Simulation summary

With r2SCAN, we obtain for hcp Cu (P63/mmc) a compression modulus of 161 GPa. Experimentally, Cu (Fm-3m) has a bulk modulus of 140 GPa (293 K, soft).

With CHGNet 0.3.0 (machine-learned potential), we obtain for CoHg5O6 (P3m1, no. 156) (remark: doubtful: it relaxed to a cell whose proportions differ from the given one's by over 8%) a compression modulus of 98 GPa.